DFT results

HSE06-D3(BJ)//r2SCAN+rVV10 with a CCSD(T) cluster correction predicts that the reaction MoCl5 → MoCl4(CH3)* + Cl* (in which the surface's Si-C bond parts, with what it took from the surface in brackets) on amorphous SiO2 with 4.1 Si-CH3 per nm² (1.45 nm² cell) (remark: not checked against measurements; may include the release of crowding strain; one patch of a glass that a learned potential made; the slab may have a lower form) has an E(adsorbed products) − E(separated reactants) of -0.77 eV. r2SCAN-D4//ωB97X-D3(BJ) gives the gas-phase dissociative electron attachment e⁻ + SeBr3 → SeBr2⁻ + Br (remark: not checked against measurements) a thermochemical onset at 0 K of -1.54 eV.